Simulation summary

crystal; case; theory; remark; infrared intensity I_⊥ (per cell, field perpendicular to the surface plane) [km/mol]
α-cristobalite SiO2(101) with 4.9 single silanols per nm²; band of the antisymmetric deformation of CH3 bonded to In (4 modes per cell) at the reacting site after the step O-SiMe3* + InMe3 → O-InMe2* + SiMe4 (earlier: SiMe3(NMe2) binds at O-H and loses NMe2 as HNMe2), 1.6 nm² cell; PBEsol; "not checked against measurements; another conformer than in r2SCAN+rVV10; the product may have lower forms"; 2.0